First-principles data

formula  system  theory  remark  result
B-doped zinc-blende GaN (12.5% of cations replaced)  relaxed lattice parameters and positions (zero stress), one Ga42B6N48 SQS, no configurational averaging  HSE06 on r2SCAN+rVV10 geometries  this method missed its lab check  calculated band gap (counting any defect levels) 3.44 eV
solid Al2(C5H12N2)(Me)4  molecular crystal, space group P2/c, 2 formula units per primitive cell  r2SCAN-D4//rev-vdW-DF2  the same calculation in rev-vdW-DF2 missed its lab check on differences between like compounds; melting and decomposition are ignored; this method overstates metal-organics' vapor pressures, on average over tenfold  log10 of the vapor pressure in Pa (25 °C) -0.5; log10 of the vapor pressure in Pa (50 °C) 0.8; log10 of the vapor pressure in Pa (100 °C) 2.9; log10 of the vapor pressure in Pa (150 °C) 4.4; sublimation temperature at a vapor pressure of 1 Torr 353 K
gas-phase reaction Al(C2H5)Cl2 → Al(CH2)Cl2 + CH3  -  r2SCAN-D4//PBE0-D3(BJ)  not checked against measurements  reaction enthalpy at 298 K 316.0 kJ/mol
surface step CHCHCHCCCHO* + O* → CHCHCHCCCO* + OH* on the (10-11) face of ruthenium  -  RPBE//rev-vdW-DF2  not checked against measurements  reaction energy (each species adsorbed separately) 0.77 eV
gaseous Pd(OAc)  name: (acetato)palladium  ωB97X-D3(BJ)  -  Hirshfeld charge on the Pd atom 0.49 e; Hirshfeld charge on the acetato ligand -0.49 e; Hirshfeld spin population on the Pd atom 0.81; Hirshfeld spin population on the acetato ligand 0.19
SiO2 on fully relaxed (001) Si0.25Ge0.75  model's 18 Si atoms bonded to three Ge and one Si in the Si0.25Ge0.75 in a stack  PBEsol on HSE06 geometries  atoms' shifts narrowly missed their lab check; one small model of the interface; the alloy is an ordered stand-in; the frozen core made Si's shifts 12% too large in test molecules  mean initial-state Si 2p binding-energy shift (relative to the mean line inside the Si0.25Ge0.75) -0.02 eV; lowest initial-state Si 2p binding-energy shift (relative to the mean line inside the Si0.25Ge0.75) -0.20 eV; highest initial-state Si 2p binding-energy shift (relative to the mean line inside the Si0.25Ge0.75) 0.08 eV
amorphous Si3N4 film surface with NH2 and NH site densities of 4.3 and 4.3 nm⁻², respectively  reaction N-H* + Hf(NMe2)4 → N-Hf(NMe2)3* + HNMe2 (Hf(NMe2)4 = tetrakis(dimethylamido)hafnium) at a full inhibitor layer of CF3COOH (bound by CF3COOH + NH2* → C2O2F3* + NH3; 3.4 per nm²), 10 Pa gas pressure, 1.16 nm² cell  transition-state theory on r2SCAN+rVV10  not checked against measurements; its edge-sharing tetrahedra may be unusually reactive; one patch of a glass that a learned potential made; the slab has a lower form; with estimated vibrations  log10 of the net rate per site in s⁻¹, ignoring competing reactions (150 °C) -13.2; log10 of the net rate per site in s⁻¹, ignoring competing reactions (250 °C) -11.8; log10 of the net rate per site in s⁻¹, ignoring competing reactions (350 °C) -10.9
the gas-phase dissociative electron attachment e⁻ + ZnMeEt → ZnEt + CH3⁻  -  CCSD(T)//ωB97X-D3(BJ)  not checked against measurements  thermochemical threshold energy at 0 K 3.11 eV
α-cristobalite SiO2(101) surface with 4.9 single silanol groups per nm²  band of the rock of CH3 bonded to N (mixed with the antisymmetric deformation of CH3 bonded to N; the 2nd highest in wavenumber of 5 such; one mode per cell) at the reacting site after the step O-H* + SiMe2(NMe2)2 → O-SiMe(NMe2)2* + CH4, 1.6 nm² per periodic cell  rev-vdW-DF2  such values missed their lab check in r2SCAN+rVV10; the product may have lower forms  harmonic wavenumber 1252 cm-1
clean Si(001)-2×1  band of the bend of SiH bonded to three Si (2 modes per cell) at the reacting site after the step H2O(g) → OH* + H* (at the two atoms of one dimer (bare Si and bare Si)), 2.4 nm² cell  GGA-PBEsol  not checked against measurements; the product may have lower forms; rough, from few k-points  infrared intensity (per cell, summed over both in-plane directions) 790 km/mol
the asymmetric 48.2° grain boundary (5 -7 1)/(-1 -1 1) (Σ15) in fluorite AuAl2  -  PBEsol+SOC + Landauer transport  the same calculation in r2SCAN missed its lab check on pure metals' clean boundaries  specific resistance 1.56 fΩ m²; mean electron reflection probability (incident from the (5 -7 1) grain) 50.4 %; mean electron reflection probability (incident from the (-1 -1 1) grain) 53.2 %; Landauer conductance per area 0.3313 ×10¹⁵ S/m²
rutile TiO2 with 1 Mg for Ti and 2 interstitial H in 8 formula units  lowest arrangement found, stress-free, space group Cm, the ideal rutile cell's axes a ≤ b  r2SCAN+rVV10  not checked against measurements; undoped rutile TiO2 comes out much too soft; includes local shifts around the defects  mean polar displacement of Ti along a 0.080 Å; mean polar displacement of Ti along b 0.041 Å; mean polar displacement of Ti along c 0.000 Å; ionic polarization from formal charges 13.0 μC/cm²
aqueous equilibrium [CeF5(H2O)]²⁻ ⇌ [CeF5(OH)]³⁻ + H⁺  -  ωB97M-V/SMD//B3LYP-D4 with 12 explicit outer waters  this method missed its lab check; the method's mean absolute error on like measurements is 1.6 log units  pKa at 25 °C 10.1; standard Gibbs energy of reaction at 25 °C 57.5 kJ/mol
a-In–Ga–Zn–O with cation ratio In:Ga:Zn = 1:1:4  Zn atom (bonded to 4 O at 1.89 to 2.08 Å), pristine structure from quench run 4  HSE06 on r2SCAN geometries  such values missed their lab check; a learned potential made the glass  quadrupole coupling C_Q of ⁶⁷Zn -22.3 MHz
nickel at a Σ3 (112)[1-10] symmetrical tilt grain boundary in face-centered cubic copper  sitting substitutionally on Cu positions, solute excess counted as 3.19 solute atoms per nm²  r2SCAN + Landauer transport  this method missed its lab check on pure metals' clean boundaries; the solute hardly binds there; the solute's site lies off the boundary plane; may not be converged  specific resistance added to the clean boundary's 0.034 fΩ m²; specific resistance 0.139 fΩ m²; mean electron reflection probability 13.6 %; Landauer conductance per area 0.9743 ×10¹⁵ S/m²
adsorption system of SiH3 on hydroxylated TiO2(001) (anatase), 4.7 terminal OH nm^-2  intact molecule, surface coverage 0.78 nm^-2  RPBE-D3//r2SCAN+rVV10  not checked against measurements; a self-trapped state could be lower; the gap nearly closes, so it's sensitive to the cell and method; the real surface's reconstruction is left out; a bond of the surface opens  adsorption energy (negative if bound) -2.43 eV
InAs:C (F-43m, [C] = 1.1×10²¹ cm⁻³, 6.25% of the As sublattice)  periodic doping, neutral charge state, lattice vectors held at pristine r2SCAN+rVV10 values, SOC off  LAK on r2SCAN geometries  not checked against measurements  Fermi level below the valence band edge (undoped host with as many holes in rigid bands) 0.273 eV; density of states at the Fermi level (undoped host with as many holes in rigid bands) 6.5e+21 per eV per cm³
reaction TaClBr3(g) → TaClBr2(g) + Br(g)  -  PBE0-D3(BJ)//ωB97X-D3(BJ)  not checked against measurements; a ground state's spin is unsure  bond dissociation energy at 0 K 3.83 eV
ZnEt2 adsorbed on bare MgO(100)  intact molecule, surface coverage 0.71 nm^-2  r2SCAN+rVV10  -  shortest bond from adsorbate Zn to surface O 2.12 Å; largest change in Zn-C bond length on adsorption 0.053 Å
Si(OEt)4 adsorbed on fluorinated α-Al2O3(0001), with 15.3 bridging F per nm²  coverage 0.73 per nm², intact  r2SCAN+rVV10  not checked against measurements  adsorption energy (negative if bound) -0.69 eV
dissociation of adsorbed Al(N(CH3)2)Br2 into adsorbed AlBr2 and adsorbed N(CH3)2 on Al/Sc-terminated Al3Sc(111)  -  harmonic transition-state theory on optB88-vdW//rev-vdW-DF2  the same calculation in rev-vdW-DF2 missed its lab check on barriers  log10 of the forward rate constant in s⁻¹ (200 °C) 5.2; log10 of the forward rate constant in s⁻¹ (300 °C) 6.7; log10 of the forward rate constant in s⁻¹ (400 °C) 7.8; log10 of the backward rate constant in s⁻¹ (300 °C, per site at unit coverages) 8.7; log10 of the reaction probability per collision from the gas (300 °C) 0.0
third saddle point along the reaction path for Ga–P bond rupture by H3PO4 in water-solvated Ga(OH)2(H2O)-PH2 (cluster model for GaP)  3 further explicit waters, etchant at 1 mol/L, a path on which the metal first binds the new group; at this point: Ga-P breaks  ωB97M-V/SMD//B3LYP-D4  -  Ga-P Wiberg bond order (bond to the leaving group) 0.20; intrinsic atomic orbital charge on the central Ga 1.32 e; intrinsic atomic orbital charge on the leaving P 0.12 e
polar Pca2₁ Hf0.5Zr0.5O2 containing Cr on 18.8% of cation sites together with compensating O-site vacancies on 4.69% of O sites  fully relaxed, one Hf13Zr13Cr6O61 special quasirandom structure (SQS), single-domain, x_1 along the long axis and x_3 along P, with P referenced to fluorite  GGA-PBEsol  not checked against measurements  elastic constant C11 267 GPa; elastic constant C22 334 GPa; elastic constant C33 310 GPa; elastic constant C23 102 GPa; elastic constant C13 80 GPa; elastic constant C12 110 GPa
Mo(110)-(2×1) with 0.5 ML of O in threefold hollow sites  B atom (bonded to 4 H and B; 1.9 Å above the adsorbate-free surface's top heavy atom) of intact adsorbed B2H6, surface concentration Γ = 0.89 nm⁻²  RPBE ΔSCF on r2SCAN+rVV10 geometries  not checked against measurements; at best metastable, as a reacted form is lower  core-level B 1s binding-energy shift (relative to B bonded to 4 H and B in gaseous B2H6, after adding the adsorbate-free surface's work function) -1.93 eV